Q: What does r2SCAN+rVV10 give for RbBaHgAs in F-43m?
A: The net magnetic moment μ is 0.00 Bohr magnetons per atom.

Q: What does r²SCAN give for Ca3Mg2Al4Si4P2 in P-3m1?
A: The net magnetic moment μ is 0.00 Bohr magnetons per atom.

Task: estimate the r²SCAN result for Na3(CN2)(N3) in Pm-3m.
Answer: net magnetic moment μ 0.00 Bohr magnetons per atom

Task: estimate the r2SCAN+rVV10 result for Rb3LiAg2Si3Te9 in P213.
Answer: net magnetic moment μ 0.00 Bohr magnetons per atom

Task: estimate the r2SCAN+U result for NiCoO3 in R-3.
Answer: net magnetic moment μ 0.20 Bohr magnetons per atom

Task: estimate the r²SCAN result for Ba2Ni2Cu in Cm.
Answer: net magnetic moment μ 0.00 Bohr magnetons per atom

Task: estimate the r²SCAN result for ScTiNi2 in P4/mmm.
Answer: net magnetic moment μ 0.00 Bohr magnetons per atom

Task: estimate the r2SCAN+rVV10 result for InSb3O6 in Ia-3.
Answer: net magnetic moment μ 0.00 Bohr magnetons per atom

Task: estimate the r²SCAN result for CaGa2AlON3 in P3m1.
Answer: net magnetic moment μ 0.00 Bohr magnetons per atom

Task: estimate the r2SCAN0 result for rutile HfO2.
Answer: net magnetic moment μ 0.00 Bohr magnetons per atom

Task: estimate the HSEsol result for Ga2AlAs3 in C2.
Answer: net magnetic moment μ 0.00 Bohr magnetons per atom

Q: What does r²SCAN give for W5O12F2 in Cmmm?
A: The net magnetic moment μ is 0.00 Bohr magnetons per atom.

Task: estimate the r²SCAN result for Ho3MnNi4Sb4 in P-43m (remark: 4f moments left out).
Answer: net magnetic moment μ 0.35 Bohr magnetons per atom

Q: What does r²SCAN give for CeFe4Sb12 skutterudite?
A: The net magnetic moment μ is 0.00 Bohr magnetons per atom.

Task: estimate the r²SCAN result for Hg3ZnAs2Br2 in Pc.
Answer: net magnetic moment μ 0.00 Bohr magnetons per atom

Task: estimate the rev-vdW-DF2 result for BiSe in C2/m.
Answer: net magnetic moment μ 0.00 Bohr magnetons per atom

Task: estimate the r2SCAN+U result for ZnNi4O5 in R-3m.
Answer: net magnetic moment μ 0.00 Bohr magnetons per atom

Task: estimate the HSE result for SnTe3O8 in Ia-3.
Answer: net magnetic moment μ 0.00 Bohr magnetons per atom

Q: What does r2SCAN+rVV10 give for Li3TlF6 in Pna21?
A: The net magnetic moment μ is 0.00 Bohr magnetons per atom.

Q: What does r²SCAN give for V3Cr3Ge2 in Ia-3d?
A: The net magnetic moment μ is 0.09 Bohr magnetons per atom.

Q: What does r2SCAN+rVV10 give for LiMg4Cu4Ge4 in Pmm2?
A: The net magnetic moment μ is 0.00 Bohr magnetons per atom.

Task: estimate the r2SCAN+U result for NiMn(BO3)2 in R-3.
Answer: net magnetic moment μ 0.10 Bohr magnetons per atom

Q: What does r²SCAN give for FeAl2N3 in I-4m2?
A: The net magnetic moment μ is 0.00 Bohr magnetons per atom.

Task: estimate the r²SCAN result for Tc in Pm-3n.
Answer: net magnetic moment μ 0.00 Bohr magnetons per atom

Task: estimate the GGA-PBEsol result for Ta3CN in R3m.
Answer: net magnetic moment μ 0.00 Bohr magnetons per atom

Q: What does r²SCAN give for LaAg8In4 in I4/mcm?
A: The net magnetic moment μ is 0.00 Bohr magnetons per atom.

Task: estimate the r²SCAN result for Sr4Ta3O10 in I4/mmm.
Answer: net magnetic moment μ 0.00 Bohr magnetons per atom

Task: estimate the r²SCAN result for Sc3BN in R-3m.
Answer: net magnetic moment μ 0.00 Bohr magnetons per atom

Q: What does r²SCAN give for Ba4PbBi2SnO12 in R-3?
A: The net magnetic moment μ is 0.00 Bohr magnetons per atom.

Task: estimate the r²SCAN result for NiTeS in Pnma (remark: the magnetic order is undecided).
Answer: net magnetic moment μ 0.00 Bohr magnetons per atom

Task: estimate the r2SCAN+rVV10 result for LaSnTe in P4/nmm.
Answer: net magnetic moment μ 0.00 Bohr magnetons per atom

Q: What does r2SCAN+U give for ScAl2MoO6 in P-3m1?
A: The net magnetic moment μ is 0.00 Bohr magnetons per atom.